First-principles data

silanol-terminated SiO2 (α-cristobalite, (101) face) with 4.9 single ≡Si–OH sites per nm², N atom (in Cl4H2NSi2; bonded to 2 H and Si; accepting an H bond from O, donating an H bond to O) of the adsorbed product of the step O-Si(SiCl3)Cl2* + NH3 → O-Si(SiCl3)Cl(NH2)* + HCl (earlier: Si2Cl6 binds at O-H and loses Cl as HCl; SiCl3 = trichlorosilyl), at a coverage of 0.61/nm²; r²SCAN+rVV10 (remark: the product may have lower forms); minimum bond distance r_min(N–H): 1.01 Å; largest bond length d(N–H): 1.02 Å; length of the N–Si bond: 1.72 Å; H···A distance as acceptor A in O–H···A: 1.86 Å; H-to-acceptor separation in the H bond donated to oxygen: 2.20 Å; Δz above the uppermost heavy atom of the adsorbate-free surface: 1.4 Å
one Rh atom on free-standing monolayer 1T-HfSe2 with one Se vacancy in the upper face, where it lands from above, in a periodic sheet of 47 atoms; HSE06+rVV10 on r²SCAN+rVV10 geometries (remark: the spin state depends on the k-mesh); ε_HOMO relative to E_vac on the atom's side: -6.14 eV; bottom empty electronic level, measured from the vacuum level on the side where the atom sits: -5.95 eV
CaNi4Sn2 in I4/mcm, r2SCAN structure; LAK + Boltzmann transport with a constant relaxation time (remark: the same calculation in r2SCAN missed its lab check on Hall coefficients for a constant mean free path; so anisotropic that a polycrystal's value can lie far from the mean); normal Hall coefficient at 295 K (low field along a, negative for n-type conduction): -0.045 ×10⁻¹⁰ m³/C; ordinary Hall resistivity per unit field ρH/B at 295 K for weak B along c (negative for electron-like conduction): -4.20 ×10⁻¹⁰ m³/C; low-field ordinary Hall constant at 295 K, averaged over field directions (positive if hole-like): -1.43 ×10⁻¹⁰ m³/C
O vacancy with 2 N in place of 2 O beside it near the interface of amorphous Al2O3 on amorphous InGa3Zn2O8, depth in a-Al2O3 = 0.7 Å, relative to interface 1; HISS (remark: one site in one model; a lower structure may be missing; not checked against measurements); ΔE of passivation exchanging atoms with molecular N2 and O2 (negative means exothermic), EF = midgap of amorphous InGa3Zn2O8: 8.85 eV
Cl-doped amorphous In-Ga-O (one Cl_O, In:Ga = 1:1), O site originally coordinated by two Ga (1.84, 1.84 Å) and one In (2.18 Å), Fermi level at the CBM, referenced to ½Cl2 and ½O2; HISS (remark: a learned potential made the glass; not checked against measurements; one site in one model); formation energy of the defect in the +1 charge state: 2.65 eV
isolated neutral B–Xe atom pair, lowest state found, classical two-body scattering using the repulsive portion of V(R), COM collision energy; scalar-relativistic LDA (remark: not checked against measurements); σMT(E = 100 eV): 3.06 Å²; σMT(E = 300 eV): 1.62 Å²; σMT(E = 1000 eV): 0.731 Å²; σMT(E = 3000 eV): 0.305 Å²
gas-phase dissociative electron attachment e⁻ + HfCl3(OMe) → HfCl2(OMe) + Cl⁻; ωB97M-V//ωB97X-D3(BJ) (remark: not checked against measurements); thermodynamic energy threshold E_thr at 0 K: 1.72 eV
polar orthorhombic (Pca21) HfO2 with La on 6.25% of the cation sites and compensating vacancies on 1.56% of the O sites, (001) film at -2% biaxial strain, one quasi-random Hf30La2O63 cell; DFT-PBEsol (remark: not checked against measurements); calculated bandgap energy (counting any defect levels): 3.54 eV
rutile TiO2 with 1 Ti replaced by Al and 1 O by F in a supercell of 8 formula units, epitaxial (001) film at a biaxial strain of 0%, most stable of the arrangements tested, Cm phase, in the ideal rutile frame with a ≤ b; DFT (LDA) (remark: the same calculation in r2SCAN+rVV10 missed its lab check; r2SCAN+rVV10 missed a lab check of how strain shifts anatase's soft mode; undoped rutile TiO2 comes out much too soft); soft-mode frequency along the a axis: 67 cm⁻¹; soft-mode frequency along the b axis: 67 cm⁻¹; soft-mode frequency along the c axis: 122 cm⁻¹; relative contribution of the soft mode to the lattice dielectric constant along a: 0.18; fraction of the b-axis ionic permittivity due to the soft mode: 0.18; fraction of the c-axis ionic permittivity due to the soft mode: 0.62
clean (-111)-oriented monoclinic HfO2 surface, surface O atom (bonded to 3 Hf, and to Mo of the adsorbate; 1.0 Å below the adsorbate-free surface's top heavy atom) beside intact adsorbed MoO2Cl2, at a coverage of 0.76/nm²; PBEsol ΔSCF on r²SCAN+rVV10 geometries (remark: its lab check passed, but had no case like this); O 1s XPS binding energy referred to the vacuum level of the surface before adsorption and calibrated to a single measured peak: 535.21 eV; O 1s core-level shift with respect to the substrate line: -0.45 eV
zinc-blende InP in F-43m, Li on In's site, charge -2; DFT-PBEsol; on-site IFC of Li (isotropic): 3.8 eV/Å²
gas-phase reaction Mo(vtms)(CO)5 → Mo(CO)5 + SiMe3(vinyl), vtms: vinyltrimethylsilane; r²SCAN-D4//PBE0-D3(BJ) (remark: this method missed its lab check); BDE at 298 K: 120.9 kJ mol⁻¹
gas-phase reaction AlMeCl2(AsH3) → AlMeCl2 + AsH3; a collision-limit estimate on r²SCAN-D4//PBE0-D3(BJ) (remark: not checked against measurements); maximum possible log10 k∞ at 200 °C, k∞ in s⁻¹: 11.7; maximum possible log10 k∞ at 300 °C, k∞ in s⁻¹: 12.6
CaCu2Ge2 in #139; RPBE + Boltzmann transport (remark: the same calculation in r2SCAN missed its lab check); phonon-limited electrical resistivity along a at 673 K: 33.8 μΩ-cm; phonon-limited electrical resistivity along c at 673 K: 18.0 μΩ-cm; orientationally averaged phonon-limited resistivity at 673 K: 26.2 μΩ-cm
Ir(111) slab, initially bare, with Cl surface coverage of 1.3 atoms per square nanometre, simulation cell with a 0.76 nm² cross-section parallel to the surface; RPBE//r²SCAN+rVV10 (remark: r2SCAN+rVV10 missed its lab check on level shifts); E_vac − EF: 5.10 eV; ΔΦ relative to the unmodified surface: -0.26 eV
monoclinic (P21/c) ZrO2 with Ca on 3.12% of the cation sites and Mo on 3.12% of the cation sites, stress-free, one quasi-random Zr30CaMoO64 cell; DFT-r2SCAN (remark: not checked against measurements); tr(ε∞)/3: 4.93